Computed values

At the r²SCAN level, LiAgHfCl6 in P-31c shows an electron band mass of 1.30 m_0.
According to r²SCAN, IrPt3B2 in C2/m has an Ir 5d projected DOS at the Fermi level (states/eV per Ir atom) of 0.42, a Pt 5d projected DOS at the Fermi level (states/eV per Pt atom) of 0.29 and a B 2p projected DOS at the Fermi level (states/eV per B atom) of 0.087.
At the r²SCAN level, TiVSi in Pnma shows an absorption cross section per unit volume of a small sphere in water from 400 to 700 nm of 13 μm²/μm³ and an absorption cross section per unit volume of a small sphere in water from 700 to 1350 nm of 5.0 μm²/μm³.
According to r²SCAN, MgZr3NiIr2Al2 in Amm2 has a d_NN(Ni–Al) of 2.43 Å, a d_NN(Mg–Ni) of 2.57 Å, a d_NN(Zr–Ir) of 2.73 Å and a d_NN(Zr–Ni) of 2.76 Å.